Calculated properties

We ran HISS on oxygen at an interstitial site near the junction of orthorhombic-phase Hf$_{0.5}$Zr$_{0.5}$O$_{2}$(100) and amorphous SiO$_{2}$ (1.2 Å into the amorphous SiO2 from interface 1, bonded to 1 O + 1 Si at charge +2, bonded to 1 Hf + 1 Si at charge -2, Fermi level at the VBM of orthorhombic Hf0.5Zr0.5O2, against O2 molecules) (remark: one site in one model; includes a wider rearrangement of the stack; the defect moves or rebonds away from this site; not checked against measurements) and found that its formation energy of the defect with charge q = +2 is -2.57 eV.
When CH3CH2O adsorbed on Ru(0001) precovered with 9.8 O per nm² (1.02 nm² cell) is calculated with RPBE//rev-vdW-DF2 (remark: the same calculation in rev-vdW-DF2 missed its lab check on clean surfaces), the reaction energy to form it from the gases CH$_{4}$, H$_{2}$O and H$_{2}$ is 2.32 eV and the ΔE$_{ads}$ relative to the clean surface (positive = weaker adsorption) is 0.48 eV.
We ran r²SCAN+rVV10//rev-vdW-DF2 on atomic O adsorbed on Si-terminated MnP-type RhSi(011) (axes b < a < c) precovered with 15.2 Si per nm² (cell cross-section 1.58 nm^2) (remark: the same calculation in rev-vdW-DF2 missed its lab check on clean surfaces) and found that its energy of formation from H$_{2}$O(g) and H$_{2}$(g) is -1.30 eV and its ΔE$_{ads}$ relative to the clean surface (positive = weaker adsorption) is -1.48 eV.
When Al(CH$_{3}$O)Cl adsorbate on D0₂₃-type ZrAl$_{3}$(110), Al termination is calculated with RPBE//rev-vdW-DF2 (remark: the same calculation in rev-vdW-DF2 missed its lab check), the E$_{f}$ [Al(s)/CH$_{4}$(g)/H$_{2}$O(g)/HCl(g)/H$_{2}$(g) references] is -1.60 eV.
We ran rev-vdW-DF2 on SiH$_{3}$SiHSiH$_{3}$/NbSi$_{2}$(10$\bar{1}$2) (Si termination, N(CH$_{3}$)$_{2}$ precoverage 3.9 nm⁻²) (cell cross-section 1.53 nm^2) (remark: this method missed its lab check on clean surfaces; the surface itself rearranges; the layer rearranges into a higher form than its reference, and a lower one may exist; an adsorbed state may be short-lived) and found that its energy of formation from SiH$_{4}$(g) and H$_{2}$(g) is -0.94 eV and its ΔE$_{ads}$ relative to the clean surface (positive = weaker adsorption) is 0.71 eV.
When COOH adsorbed on Ir(211) precovered with 1.6 (MeCp) per nm² (1.82 nm² cell) is calculated with optB88-vdW//rev-vdW-DF2 (remark: the same calculation in rev-vdW-DF2 missed its lab check on clean surfaces), the reaction energy to form it from the gases H$_{2}$O, CH$_{4}$ and H$_{2}$ is 0.53 eV.
When C in place of Si close to the boundary between the SiO$_{2}$ film and the 4H-SiC(1$\bar{1}$00) substrate (5.6 Å into the 4H-SiC from interface 2, at a site bonded to 4 C, Fermi level at the VBM of 4H-SiC, against graphite and Si) is calculated with r2SCAN meta-GGA (remark: one site in one model; not checked against measurements), the formation energy of the defect with charge q = 0 is 3.91 eV.
When a near-interface Mo vacancy in the amorphous SiO$_{2}$/monolayer MoS$_{2}$ stack (3.1 Å into the monolayer MoS2 from interface 2, at a site bonded to 6 S, Fermi level at the VBM of monolayer MoS2, against bcc Mo) is calculated with HSE06+D3(BJ) (remark: one site in one model; includes a wider rearrangement of the stack; the carrier is trapped on other atoms nearby; not converged with the cell's size; a hybrid's energy for a metal is a doubtful reference; not checked against measurements), the formation energy of the defect with charge q = 0 is 7.81 eV.
We ran rev-vdW-DF2 on CCHC on the (111) surface of rhodium precovered with 6.0 nitrogen atoms per nm² (cell cross-section 1.01 nm^2) (remark: this method missed its lab check on clean surfaces; the layer has a lower arrangement that the search missed) and found that its energy of formation from CH$_{4}$(g) and H$_{2}$(g) is 4.75 eV and its ΔE$_{ads}$ relative to the clean surface (positive = weaker adsorption) is 0.89 eV.
When C2 on the (321) surface of molybdenum precovered with 18.9 oxygen atoms per nm² (cell cross-section 1.11 nm^2) is calculated with rev-vdW-DF2 (remark: this method missed its lab check on clean surfaces; the surface itself rearranges; the layer rearranges into a higher form than its reference, and a lower one may exist; an adsorbed state may be short-lived; the layer has a lower arrangement that the search missed; may include a further rebuilding of the surface), the energy of formation from CH$_{4}$(g) and H$_{2}$(g) is 5.33 eV and the ΔE$_{ads}$ relative to the clean surface (positive = weaker adsorption) is 3.65 eV.
We ran HSE06 hybrid DFT on O interstitial in amorphous Ga-Zn-O (Ga:Zn = 1:1) (at a site where it rests at charge 0 as a peroxide ion, with O bonded to Zn at 1.96 Å, Zn at 2.07 Å, and O bonded to Zn at 2.03 Å, Zn at 2.16 Å, Zn at 2.19 Å, Zn at 2.42 Å, Fermi level at the conduction band minimum, against ½O2) (remark: a learned potential made the glass; not checked against measurements, and a related check on crystals missed; one site in one model; may include the glass's own relaxation) and found that its formation energy at charge 0 is 0.89 eV and its formation energy at charge -2 is -2.30 eV.
We ran HSE06 hybrid DFT on substitutional Zn on an Hf site near the amorphous HfO$_{2}$/amorphous InGa$_{3}$Zn$_{2}$O$_{8}$ interface (0.1 Å into the amorphous InGa3Zn2O8 from interface 1, at a site bonded to 6 O, Fermi level at the VBM of amorphous InGa3Zn2O8, against hcp Zn and hcp Hf) (remark: one site in one model; includes a wider rearrangement of the stack; not converged with the cell's size; its depth differs with its charge; a hybrid's energy for a metal is a doubtful reference; not checked against measurements) and found that its formation energy of the defect with charge q = -2 is 11.95 eV.
When adsorbed Pt(CH$_{3}$)F$_{5}$ on Pt(111) is calculated with RPBE//rev-vdW-DF2 (remark: the same calculation in rev-vdW-DF2 missed its lab check), the E$_{f}$ (vs. Pt(s), CH$_{4}$(g), HF(g), H$_{2}$(g)) is 5.57 eV.
We ran RPBE//rev-vdW-DF2 on NH2 adsorbed on Si-terminated TaSi2(10-12) precovered with 7.9 N per nm² (1.53 nm² cell) (remark: the same calculation in rev-vdW-DF2 missed its lab check on clean surfaces; the surface itself rearranges; the search may have missed a lower arrangement of the layer; may include a further rebuilding of the surface) and found that its energy of formation from NH$_{3}$(g) and H$_{2}$(g) is -0.81 eV and its ΔE$_{ads}$ relative to the clean surface (positive = weaker adsorption) is -0.08 eV.
When Cu(C$_{2}$H$_{4}$) adsorbed on Al/Cu-terminated η2-CuAl (001) (b < c < a axis convention) is calculated with optB88-vdW//rev-vdW-DF2 (remark: the same calculation in rev-vdW-DF2 missed its lab check), the E$_{form}$ (ref. Cu(s), CH$_{4}$(g), H$_{2}$(g)) is 1.64 eV.
We ran DD-PBE0 on H interstitial in amorphous SnO$_{2}$ (averaged over sites, E$_{F}$ = CBM, ½H$_{2}$ reference) (remark: a learned potential made the glass; not checked against measurements; some of its traps are shallow in r2SCAN, and may ionise in a larger cell) and found that its formation energy at charge -1 is -0.13 eV.
When adsorbed W(CO)$_{3}$ on W(110) is calculated with RPBE//rev-vdW-DF2 (remark: the same calculation in rev-vdW-DF2 missed its lab check), the E$_{f}$ (vs. W(s), CH$_{4}$(g), H$_{2}$O(g), H$_{2}$(g)) is 4.23 eV.
When NiO(iPr-dad) adsorbed on Ni(111) (iPr-dad: 1,4-diisopropyl-1,4-diazabutadiene) is calculated with optB88-vdW//rev-vdW-DF2 (remark: the same calculation in rev-vdW-DF2 missed its lab check), the E$_{f}$ [Ni(s)/CH$_{4}$(g)/NH$_{3}$(g)/H$_{2}$O(g)/H$_{2}$(g) references] is 5.78 eV.
We ran RPBE//rev-vdW-DF2 on Ni(CH2CHCH2)Cp adsorbed on Si-terminated NiSi2(111) precovered with 5.2 H per nm² (cell cross-section 1.15 nm^2) (remark: the same calculation in rev-vdW-DF2 missed its lab check on clean surfaces) and found that its ΔE$_{form}$ vs. gas-phase CpNi(CH2CHCH2) is -0.17 eV and its ΔE$_{ads}$ relative to the clean surface (positive = weaker adsorption) is 0.28 eV.
When interstitial H near the interface of HfO2/SiO2 on Si(001) (4.8 Å into the amorphous HfO2 from interface 2, the first interface of SiO2 with HfO2, bonded to 1 O at charge +1, bonded to 3 Hf at charge -1, Fermi level at the VBM of Si, against H2 molecules) is calculated with HSE06 hybrid DFT (remark: one site in one model; the H stays a proton, with its electrons on the stack's own atoms; not checked against measurements), the formation energy of the defect with charge q = 0 is 1.78 eV.
When interstitial Ga atom in the vicinity of the a-HfO$_{2}$/a-InGaZn$_{4}$O$_{7}$ interface (1.0 Å into the amorphous InGaZn4O7 from interface 2, bonded to 5 O at charge +3, Fermi level at the VBM of amorphous InGaZn4O7, against α-Ga) is calculated with r2SCAN meta-GGA (remark: one site in one model; includes a wider rearrangement of the stack; the defect moves or rebonds away from this site; not converged with the cell's size; not checked against measurements), the formation energy of the defect with charge q = +3 is -7.22 eV.
When SiH$_{3}$SiH$_{2}$ on the Ni-terminated (100) surface of δ-Ni$_{2}$Si (axes b < a < c) bearing 5.7 Cl atoms per nm² (cell cross-section 1.05 nm^2) is calculated with r²SCAN+rVV10//rev-vdW-DF2 (remark: the same calculation in rev-vdW-DF2 missed its lab check on clean surfaces; the layer rearranges into a higher form than its reference, and a lower one may exist; an adsorbate has partly split), the energy of formation from SiH$_{4}$(g) and H$_{2}$(g) is -2.05 eV.
We ran optB88-vdW//rev-vdW-DF2 on NiHCl adsorbed on Al-terminated Ni2Al3(10-11) (remark: the same calculation in rev-vdW-DF2 missed its lab check) and found that its reaction energy for formation from Ni(s) and HCl(g) is -2.78 eV.
We ran r2SCAN meta-GGA on an O vacancy near the interface of ZrO$_{2}$/SiO$_{2}$ on the (001) surface of Si (3.7 Å into the amorphous ZrO2 from interface 3, the second interface of SiO2 with ZrO2, at a site bonded to 3 Zr, Fermi level at the VBM of Si, against O2 molecules) (remark: one site in one model; not checked against measurements) and found that its formation energy of the defect with charge q = +1 is 5.94 eV and its formation energy of the defect with charge q = 0 is 6.29 eV.